Simulation summary

Q: What does DD-PBE0 on HSE06 geometries give for the boron-oxygen pair (B_C–O_i) in 4H-silicon carbide (P63mc) (4H polytype, charge 0, spin 1/2, on the hexagonal site of C, about Cs symmetry, nucleus: B with 1 O at 1.40 Å and 3 Si at 1.89 to 2.09 Å, part of the defect and with the most spin) (remark: this charge is never the stable one)?
A: The a_iso(¹¹B) is 24.7 MHz, the A_dip(¹¹B) (A∥ = A_iso + 2A_dip) is 29.6 MHz, the ¹¹B quadrupolar coupling constant CQ is -2.48 MHz and the net spin within the atom's Voronoi cell is 0.422 electrons.

Q: What does r2SCAN on HSE06 geometries give for the boron vacancy (V_B) in c-boron nitride (charge -2, spin 1/2, about C3v symmetry, nucleus: B with 4 N at 1.56 to 1.57 Å, 2.86 Å from the atom with the most spin, mean of 3 alike) (remark: in a test radical the isotropic part was over 25% off the all-electron value)?
A: The a_iso(¹¹B) is -2.66 MHz and the A_dip(¹¹B) (A∥ = A_iso + 2A_dip) is 0.75 MHz.

Q: What does DD-PBE0 on HSE06 geometries give for B on Si's site in β-Si3N4 (P63/m) (charge 0, spin 1/2, about Cs symmetry, nucleus: B with 4 N at 1.57 to 1.74 Å, part of the defect, 1.74 Å from the atom with the most spin)?
A: The a_iso(¹¹B) is -13.3 MHz, the A_dip(¹¹B) (A∥ = A_iso + 2A_dip) is 1.64 MHz, the ¹¹B quadrupolar coupling constant CQ is 1.26 MHz and the net spin within the atom's Voronoi cell is -0.011 electrons.

Q: What does PBEsol on HSE06 geometries give for B on Si's site next to N on O's site in alpha-quartz SiO2 (P3221) (charge 0, spin 1, about C1 symmetry, nucleus: B with 3 O at 1.42 to 1.43 Å and 1 N at 1.63 Å, part of the defect, 1.63 Å from the atom with the most spin) (remark: the ground state is unsure; HSE06, which gave the structure, may spread the hole too far)?
A: The a_iso(¹¹B) is -10.6 MHz, the A_dip(¹¹B) (A∥ = A_iso + 2A_dip) is 2.30 MHz, the ¹¹B quadrupolar coupling constant CQ is 1.11 MHz and the net spin within the atom's Voronoi cell is -0.013 electrons.

Q: What does PBEsol on HSE06 geometries give for B on Si's site in Si2N2O (Cmc21) (charge 0, spin 1/2, about C1 symmetry, nucleus: B with 1 O at 1.45 Å and 3 N at 1.56 to 1.70 Å, part of the defect, 1.7 Å from the atom with the most spin)?
A: The a_iso(¹¹B) is -9.26 MHz, the A_dip(¹¹B) (A∥ = A_iso + 2A_dip) is 0.95 MHz, the ¹¹B quadrupolar coupling constant CQ is 0.93 MHz and the net spin within the atom's Voronoi cell is -0.010 electrons.

Q: What does PBEsol on HSE06 geometries give for interstitial B in monoclinic HfO2 (P21/c) (charge -2, spin 1/2, about C1 symmetry, nucleus: B with 1 O at 1.48 Å and 5 Hf at 2.26 to 2.83 Å, part of the defect and with the most spin) (remark: this charge is never the stable one)?
A: The a_iso(¹¹B) is 26.7 MHz, the A_dip(¹¹B) (A∥ = A_iso + 2A_dip) is 24.3 MHz, the ¹¹B quadrupolar coupling constant CQ is -2.23 MHz and the net spin within the atom's Voronoi cell is 0.403 electrons.

Q: What does r2SCAN on HSE06 geometries give for B on Si's site next to interstitial C in diamond cubic Si (Fd-3m) (charge 0, spin 1/2, about C2v symmetry, nucleus: B with 1 C at 1.47 Å and 2 Si at 2.04 Å, part of the defect, 1.47 Å from the atom with the most spin) (remark: in a test radical the isotropic part was over 25% off the all-electron value)?
A: The a_iso(¹¹B) is -27.2 MHz and the A_dip(¹¹B) (A∥ = A_iso + 2A_dip) is -1.54 MHz.

Task: estimate the r2SCAN on HSE06 geometries result for B on Ga's site next to interstitial N in wurtzite GaN (P63mc) (charge +2, spin 1/2, about Cs symmetry, nucleus: B with 3 N at 1.45 to 1.47 Å, part of the defect, 1.45 Å from the atom with the most spin) (remark: in a test radical the isotropic part was over 25% off the all-electron value).
Answer: a_iso(¹¹B) -22.7 MHz and A_dip(¹¹B) (A∥ = A_iso + 2A_dip) 2.23 MHz